formula	symmetry	case	functional	remark	stored defect energy after relaxation [eV]
Si3N4	-	recoiling N atom, β-Si3N4 structure, off the threefold axes, bonded to 3 Si, 182-atom cell at 0 K, kicked about 3° off [11-20], 60° from pointing at a bonded neighbour, on a line that passes 1.4 Å from the N atom 2.5 Å ahead, one trajectory after a recoil of 24.8 eV	r2SCAN	not checked against measurements	10.14
C	Fd-3m	recoiling C atom, bonded to 4 C, 184-atom cell at 0 K, kicked along [-1 -0.32 -0.49], 54° from pointing at a bonded neighbour, on a line that passes 0.4 Å from the C atom 2.9 Å ahead, one trajectory after a recoil of 42.8 eV	r2SCAN	not checked against measurements; run without spin, though a magnetic state lies lower	20.67